Simulation summary

According to DFT-r2SCAN, MgAg₆Al in #187 has an electric field gradient Vzz at Mg of -0.29 ×10²¹ V/m², a η of the EFG at Mg of 0.00, a Mg quadrupolar coupling constant CQ (absolute value) of 1.38 MHz, a frequency of the uppermost Mg NQR line of 0.414 MHz, an electric field gradient Vzz at Al of -0.06 ×10²¹ V/m² and a η of the EFG at Al of 0.00.

According to DFT-r2SCAN, Zr₃Mn₇Fe₂ in #166 has an electric field gradient Vzz at Fe of -4.74 ×10²¹ V/m² and a η of the EFG at Fe of 0.38.

At the DFT-r2SCAN level, Mn₂AuN in #11 shows an electric field gradient Vzz at N of -0.53 ×10²¹ V/m², a η of the EFG at N of 0.20, a N quadrupolar coupling constant CQ (absolute value) of 0.264 MHz and a frequency of the uppermost N NQR line of 0.211 MHz.

According to r²SCAN+rVV10, AsCl₃ in #19 has an electric field gradient Vzz at As of -18.4 ×10²¹ V/m², a η of the EFG at As of 0.04, an As quadrupolar coupling constant CQ (absolute value) of 138 MHz and a frequency of the uppermost As NQR line of 69.1 MHz.

According to DFT-r2SCAN, Ti₄MnPd₃ in #123 has an electric field gradient Vzz at Mn of 3.48 ×10²¹ V/m², a η of the EFG at Mn of 0.00, a Mn quadrupolar coupling constant CQ (absolute value) of 27.7 MHz and a frequency of the uppermost Mn NQR line of 8.32 MHz.

According to r²SCAN+U+rVV10, Cs3TlMn2Br9 in P-3m1 has an electric field gradient Vzz at Tl of -1.60 ×10²¹ V/m² and a η of the EFG at Tl of 0.00.

At the r²SCAN+rVV10 level, ordered Ba₃PtBr₁.₅Cl₀.₅ in #12 shows an electric field gradient Vzz at Cl of -1.07 ×10²¹ V/m², a η of the EFG at Cl of 0.35, a Cl quadrupolar coupling constant CQ (absolute value) of 2.12 MHz and a frequency of the uppermost Cl NQR line of 1.08 MHz.

At the r²SCAN+U level, ZrVO₄ in #12 shows an electric field gradient Vzz at Zr of -4.72 ×10²¹ V/m², a η of the EFG at Zr of 0.43, a Zr quadrupolar coupling constant CQ (absolute value) of 20.1 MHz, a frequency of the uppermost Zr NQR line of 5.83 MHz, an electric field gradient Vzz at V of 5.54 ×10²¹ V/m² and a η of the EFG at V of 0.51.

At the r²SCAN+rVV10 level, C₇H₉CuIN in #15 shows an electric field gradient Vzz at N of -6.86 ×10²¹ V/m², a η of the EFG at N of 0.27, a N quadrupolar coupling constant CQ (absolute value) of 3.39 MHz, a frequency of the uppermost N NQR line of 2.77 MHz, an electric field gradient Vzz at Cu of -5.94 ×10²¹ V/m² and a η of the EFG at Cu of 0.30.

According to r²SCAN+U, BaV₈O₁₆ in #2 has an electric field gradient Vzz at Ba of 5.81 ×10²¹ V/m², a η of the EFG at Ba of 0.84, a Ba quadrupolar coupling constant CQ (absolute value) of 33.2 MHz and a frequency of the uppermost Ba NQR line of 18.4 MHz.

At the DFT-r2SCAN level, MnCo3 in I4/mmm shows an electric field gradient Vzz at Mn of -0.60 ×10²¹ V/m², a η of the EFG at Mn of 0.00, a Mn quadrupolar coupling constant CQ (absolute value) of 4.82 MHz and a frequency of the uppermost Mn NQR line of 1.44 MHz.

According to DFT-r2SCAN, MgIn₂HfO₆ in #146 has an electric field gradient Vzz at Mg of 0.46 ×10²¹ V/m², a η of the EFG at Mg of 0.00, a Mg quadrupolar coupling constant CQ (absolute value) of 2.19 MHz, a frequency of the uppermost Mg NQR line of 0.658 MHz, an electric field gradient Vzz at Hf of 9.01 ×10²¹ V/m² and a η of the EFG at Hf of 0.00.